First-principles data

r²SCAN predicts that Li substituting for Cu in AgCuIn4 in Fmmm (1 in 4) has a density of states within about 0.4 eV of the Fermi level of 0.346 states/eV per atom. HSE06 gives a (100) slab of Ti2ZnSn in I4/mmm, #139 (8.0-Å-thick slab) a work function of 4.09 eV. PBEsol gives Na3LiCa2N2I2 in Fmmm, #69 a lattice constant a of 8.984 Å, a lattice constant b of 9.445 Å and a lattice constant c of 9.897 Å. BEEF-vdW gives hafnium at the titanium position (Hf_Ti) (6-fold site) in Ti4C3Bi in P63/mmc, #194 (dopant: Hf, 12.5%) a density of states within about 0.4 eV of the Fermi level of 0.507 states/eV per atom. PBEsol predicts that a neutral Ni-on-Nb antisite (site 2 of 2) in Nb3Ni5Sb5 in C2 (26-atom cell) (remark: doubtful) has a net spin moment of the cell of 0.426 μB and a largest spin moment on one atom of 0.180 μB. vdW-DF-cx predicts that a neutral boron-on-arsenic antisite (B_As) (site 2 of 6) in GaBAs2 in P3m1, #156 (48-atom cell, chemical potentials of the pure elements) (remark: doubtful: it includes the strain energy of another functional's geometry) has a formation energy of 2.24 eV. r²SCAN+rVV10 predicts that a (010) slab of TaNbNi2Al4 in Cm, #8 (5.6-Å-thick slab) has a surface energy of 2.20 J/m². PBEsol gives a neutral platinum-on-tellurium antisite (Pt_Te) in Sc6PtTe2 in P31m, #157 (supercell size: 27 atoms) a density of states within about 0.4 eV of the Fermi level of 1.182 states/eV per atom. r²SCAN gives a (100) slab of CaRu2C2 in I4/mmm, #139 (3.8-Å-thick slab) a density of states within about 0.2 eV of the Fermi level of 0.481 states/eV per atom. HSE06 gives TiTaSe4 in C2/m a computed band gap of 0.00 eV. r²SCAN predicts that a (010) slab of Sr6GeN2 in C2/m, #12 (7.9-Å-thick slab) has a surface energy of 0.46 J/m². r²SCAN predicts that a 2D sheet of Zr3S2Se4 has a lattice constant a of 3.775 Å, a lattice constant b of 19.61 Å and a height between the outermost atoms of 3.202 Å. MS-PBEl predicts that the (010) surface of Sr2ZnNAs in P21/m (4.0 Å film) (remark: doubtful: it includes the strain energy of another functional's geometry) has a surface energy of 0.76 J/m². r²SCAN+D3(BJ) predicts that a 2D sheet of Hf3VSe6Te2 in Pm, #6 (1L nanosheet) has a cleavage energy of 0.35 J/m². SCAN+rVV10 predicts that a neutral Pd vacancy (site 6 of 7) in Pd11In5 in P2/m (32-atom cell) has a density of states within about 0.4 eV of the Fermi level of 0.341 states/eV per atom. r²SCAN gives a (110) slab of SrCa2Au in P4mm, #99 (5.3-Å-thick slab) a surface energy of 0.51 J/m². PBEsol predicts that Hf4C2AsTe in P-6m2, #187 has a lowest optical phonon at the zone centre (negative if imaginary) of 75.59 cm⁻¹. PBEsol+DMFT gives a (010) slab of NiV2S4 in C2/m, #12 (4.8-Å-thick slab) a largest lasting moment of a d shell in the paramagnet of 0.773 μB, a largest instantaneous moment of a d shell of 1.980 μB and a mass enhancement of the quasiparticles of 1.599. r²SCAN+D3(BJ) gives a (11-20) slab of RbLaSe2 in R-3m, #166 (8.8-Å-thick slab) an ionization potential of 4.52 eV. rMS-RPBEl predicts that a neutral tungsten-on-germanium antisite (W_Ge) in WCoGe2Si2 in P4/mmm, #123 (supercell size: 24 atoms) has a density of states within about 0.4 eV of the Fermi level of 0.348 states/eV per atom. optPBE-vdW predicts that LuWN3 in C2/c, #15 has a mean electron effective mass of 1.34 electron masses. r²SCAN predicts that Bi4V2O11 in P-1, #2 has a computed widest gap near the Fermi level of 2.473 eV and a computed gap between filled and empty levels of 2.473 eV. r²SCAN+SOC gives zirconium at the tantalum position (Zr_Ta) in TaMoN in P4/nmm, #129 (1 out of 8) a density of states within about 0.4 eV of the Fermi level of 0.256 states/eV per atom. r²SCAN+rVV10 predicts that a (110) slab of HgZnTe2 in I-42d, #122 (13.4-Å-thick slab) has an electron affinity of 4.01 eV. rev-vdW-DF2 gives a (110) slab of ZrTiPd in P4/mmm, #123 (9.0-Å-thick slab) a density of states within about 0.2 eV of the Fermi level of 1.221 states/eV per atom. r²SCAN predicts that a (110) slab of Ba3Au2Ge4 in C2/m, #12 (8.3-Å-thick slab) has a mean distance to the nearest neighbour of 2.728 Å, a distance between the film's outermost nuclei of 6.837 Å and a shortest distance between two atoms of 2.386 Å. r²SCAN predicts that the (010) surface of TaCo in Cmcm (8.3 Å film) has a density of states within about 0.2 eV of the Fermi level of 1.031 states/eV per atom. HSE06 predicts that Rb2PdH4 in I4/mmm, #139 has a mean electron effective mass of 0.88 electron masses. HSE06 gives Ca2CuAu in Cmmm a computed band gap of 0.00 eV. PBEsol+D3(BJ) predicts that Se substituting for O (5-fold site) in Sr2MgTeO6 in C2/m (1 in 24) (remark: doubtful: it includes the strain energy of another functional's geometry) has a substitution energy of 5.45 eV. r²SCAN+D3(BJ) predicts that W2V2S2Te5Se in Cm has a mean distance from V to its 6 nearest neighbours of 2.590 Å. PBEsol predicts that nickel at the iron position (Ni_Fe) in Y2FeZnC in P4/mmm, #123 (1 out of 6) has a substitution energy of -0.08 eV.